Computed values

Co4ZrGe6 (I-42m) / HSE06 / calculated energy band gap: 0.00 eV
Co3FeSc2 (P63/mmc), (10-10) surface plane, 8.4 Å thick film / HSE06 / calculated energy band gap: 0.00 eV
Cu2PdY3 (P4/mmm), (110) surface plane, 7.3 Å thick film / HSE06 / calculated energy band gap: 0.00 eV
RbClF (I4/mmm), (001) surface plane, 9.2 Å thick film / PBEsol / calculated energy band gap: 3.05 eV
RhAg2Cl6 (R-3), ultrathin sheet, 1L nanosheet / rVV10 / calculated energy band gap: 0.00 eV
ScSb5Se3Te6 (Cm) / HSE06+D3 / calculated energy band gap: 0.85 eV
CrNb4N5 (I4/m), (001) surface plane, 4.3 Å thick film / HSE12s / calculated energy band gap: 0.00 eV
Zn3MgSe3Te (R3m), (11-20) surface plane, 8.2 Å thick film / HISS+SOC / calculated energy band gap: 3.04 eV
ZnRh2Ge (P4/mmm), (110) surface plane, 8.5 Å thick film / HSE06 / calculated energy band gap: 0.00 eV
K2CsAt3 (P-3m1) / HISS / calculated energy band gap: 4.18 eV
In4Sn (P4/nbm), (100) surface, 12.9 Å film / HSE06 / calculated energy band gap: 0.00 eV
AlBiS2 (P2/c), (001) surface, 11.8 Å film / HSE06 / calculated energy band gap: 0.00 eV
Zr3RhNi2Ga3 (P-62m), (10-10) surface, 6.0 Å film / HISS / calculated energy band gap: 0.00 eV
Sc2MoSi2 (P4/mbm), (100) surface, 10.0 Å film / LDA / calculated energy band gap: 0.00 eV
CrRu2 (Pnma), (100) surface, 5.1 Å film / TM / calculated energy band gap: 0.00 eV
dicopper tin trisulfide (Cu2SnS3) (Imm2), (010) surface plane, 5.7 Å thick film / HSE06 / calculated energy band gap: 1.45 eV
CuRh5 (C2/m), (010) surface plane, 5.6 Å thick film / BEEF-vdW / calculated energy band gap: 0.00 eV
Al4RhLa2Ge2 (I4/mmm), (100) surface plane, 8.5 Å thick film / HSE06 / calculated energy band gap: 0.00 eV
ZnPtBa (P-6m2), (11-20) surface plane, 17.5 Å thick film / PBEsol / calculated energy band gap: 0.00 eV
Zn10AuPd3Mg2 (Cm) / HSE06 / calculated energy band gap: 0.00 eV
ordered HgS0.6Se0.4 (C2) / HSE06 / calculated energy band gap: 0.18 eV
ordered Mg0.2Zn0.8Se (I-4), (100) surface plane, 13.5 Å thick film / HSE06 / calculated energy band gap: 2.10 eV
neptunium dodecaboride (NpB12) (Fm-3m) / r2SCAN / calculated energy band gap: 0.00 eV
P4N6O (Pnnm), (010) surface, 6.9 Å film / HISS / calculated energy band gap: 4.38 eV